{"compound": "low-cristobalite SiO₂(101) carrying 4.9 single (Q³) SiOH groups per 100 Å²", "system": "reaction O-Sn(tBu)(NMe2)2* + H2O → O-Sn(tBu)(NMe2)(OH)* + HNMe2 (co-reactant's ligand exchange; following O-H* + Sn(tBu)(NMe2)3 → O-Sn(tBu)(NMe2)2* + HNMe2; the grafted Sn is bonded to one O of the surface), lateral cell size 1.63 nm²", "method": "r2SCAN+rVV10", "saddle-point distance R(Sn···O) of the bond formed in the reaction [angstrom]": 2.57, "saddle-point distance R(H···O) of the bond formed in the reaction [angstrom]": 1.56, "saddle-point distance R(H···N) of the bond formed in the reaction [angstrom]": 1.41, "transition-state O-H bond length, shorter of the two bonds broken [angstrom]": 1.01, "transition-state O-H bond length, longer of the two bonds broken [angstrom]": 1.10, "saddle-point distance R(Sn···N) of the bond broken in the reaction [angstrom]": 2.12}